TiZn2 (P6_3/mmc), uniaxial [11-20] strain of -1.5%, laterally clamped | PET-OMat-S (machine-learned potential) | strain energy 2.043 meV/atom | uniaxial stress (tension positive) -2.913 GPa
F2Ge2O (C2/m), ε_biax = -1.5% in the (001) plane, all other strains zero | rev-vdW-DF2 | strain energy 1.681 meV/atom | mean in-plane stress (negative in compression) -0.614 GPa
ordered CdSe0.375Te0.625 (Pm), -2.4% axial strain in the [010] direction | MACE-MPA-0+D3(BJ) (machine-learned potential) | strain energy 2.054 meV/atom | uniaxial stress (tension positive) -0.840 GPa
zincblende CoN, uniaxial [111] strain of -3.6%, laterally clamped | PET-OMAD-S (machine-learned potential) | strain energy 12.90 meV/atom | uniaxial stress (tension positive) -12.74 GPa
ordered Al0.5Ga0.5F3 (R-3), (0001)-plane biaxial strain: +2.25% | MACE-MPA-0 (machine-learned potential) | strain energy 1.588 meV/atom | mean in-plane stress (negative in compression) 0.928 GPa
2H-WSe2 (P63/mmc), +1% biaxial strain in the (0001) plane | PET-OMat-S+D3(BJ) (machine-learned potential) | strain energy 2.737 meV/atom | mean in-plane stress (negative in compression) 2.150 GPa
ordered W0.5Mo0.5Se2 (P-6m2), (0001)-plane biaxial strain: +2% | rev-vdW-DF2 | strain energy 10.36 meV/atom | mean in-plane stress (negative in compression) 4.040 GPa
MoS2SeTeW, atomically thin sheet, +0.8% uniaxial strain along the shortest lattice vector | PET-OMat-S (machine-learned potential) | strain energy 0.619 meV/atom | 2D uniaxial stress σ (positive in tension) 0.781 N/m
ordered Cd0.5Zn0.5Se (R3m), ε_biax = +2% in the (0001) plane, all other strains zero | PBE+D3(BJ) | strain energy 7.200 meV/atom | mean in-plane stress (negative in compression) 2.294 GPa
AlInN8Sc6 (Pmmm), -0.75% axial strain in the [100] direction | PET-OMat-S+D3(BJ) (machine-learned potential) | strain energy 0.777 meV/atom | uniaxial stress (tension positive) -2.959 GPa
Al4PSbAs2 (I-4), +2.4% biaxial strain in the (001) plane | GFN1-xTB (tight binding) | strain energy 5.792 meV/atom | mean in-plane stress (negative in compression) 1.663 GPa
As4Si3 (P31c), (0001)-plane biaxial strain: -1.2% | DFT-PBEsol | strain energy 2.153 meV/atom | mean in-plane stress (negative in compression) -1.266 GPa
tiemannite (HgSe), (111)-plane biaxial strain: -2.4% | DFT-r2SCAN | strain energy 8.447 meV/atom | mean in-plane stress (negative in compression) -1.907 GPa
Cd4TeSSe2 (P3m1), -1.5% biaxial strain in the (0001) plane | PET-MAD-S 1.6 (machine-learned potential) | strain energy 3.240 meV/atom | mean in-plane stress (negative in compression) -1.190 GPa
AlIn3N6Sc2 (Pm), -1% axial strain in the [100] direction | DFT-r2SCAN | strain energy 1.223 meV/atom | uniaxial stress (tension positive) -3.221 GPa
AlAsGaN (P3m1), (0001)-plane biaxial strain: -2% | LAK (remark: doubtful: it includes the strain energy of another functional's geometry) | strain energy 20.54 meV/atom
ordered ZnSe0.4Te0.6 (R3m), (10-10)-plane biaxial strain: -1% | Stillinger-Weber (force field) | strain energy 1.862 meV/atom | mean in-plane stress (negative in compression) -1.168 GPa
anatase (O2Ti), ε_biax = -3% in the (110) plane, all other strains zero | r2SCAN+rVV10 | strain energy 29.80 meV/atom | mean in-plane stress (negative in compression) -14.10 GPa
rock-salt InN (Fm-3m), +1.5% uniaxial strain along [001] | MACE-MPA-0 (machine-learned potential) | strain energy 1.713 meV/atom | uniaxial stress (tension positive) 2.766 GPa
CuPt (P3m1), ε_biax = +2.25% in the (0001) plane, all other strains zero | CHGNet 0.3.0 (machine-learned potential) | strain energy 15.44 meV/atom | mean in-plane stress (negative in compression) 7.196 GPa
Ba2ZnS3 (Pnma), -1% biaxial strain in the (001) plane | PET-OMat-S (machine-learned potential) | strain energy 1.343 meV/atom | mean in-plane stress (negative in compression) -0.796 GPa
C54-Si2Ti, (001)-plane biaxial strain: +1% | PET-OMat-S (machine-learned potential) | strain energy 2.356 meV/atom | mean in-plane stress (negative in compression) 2.674 GPa
wolframite-type MgO4W, (100)-plane biaxial strain: +0.8% | PET-OMat-S+D3(BJ) (machine-learned potential) | strain energy 1.118 meV/atom | mean in-plane stress (negative in compression) 1.982 GPa
NiCu9 (P-6m2), +2% uniaxial strain along [11-20] | EAM (force field) | strain energy 1.705 meV/atom | uniaxial stress (tension positive) 2.186 GPa
As2Mg3 (Pn-3m), (001)-plane biaxial strain: +1.6% | SCAN | strain energy 3.959 meV/atom | mean in-plane stress (negative in compression) 1.731 GPa
CNbTa (P3m1), (11-20)-plane biaxial strain: +3% | PW91 (remark: doubtful: it includes the strain energy of another functional's geometry) | strain energy 14.72 meV/atom
ordered MoS0.75Te1.25 (Cm), uniaxial [100] strain of -2.25%, laterally clamped | r2SCAN+rVV10 | strain energy 2.104 meV/atom | uniaxial stress (tension positive) -1.236 GPa
N5Sc3Y2 (C2/m), -1.6% axial strain in the [100] direction | DFT-PBEsol | strain energy 3.535 meV/atom | uniaxial stress (tension positive) -5.493 GPa
B1 CdSe, uniaxial [111] strain of +3.6%, laterally clamped | SCAN | strain energy 9.568 meV/atom | uniaxial stress (tension positive) 3.963 GPa
Cu4Ni (R-3m), sheared by +2.4% between the [1-100] and [0001] axes | EAM (force field) | strain energy 0.973 meV/atom | σ_shear 1.091 GPa
TiTaC2 (R-3m), +3% biaxial strain in the (0001) plane, other dimensions held | PET-OMat-S (machine-learned potential) | strain energy 37.85 meV/atom | mean in-plane stress (negative in compression) 17.77 GPa
Hf2O12Si2SnZr (C2), -1% axial strain in the [010] direction | DFT (LDA) | strain energy 0.269 meV/atom | uniaxial stress (tension positive) -0.386 GPa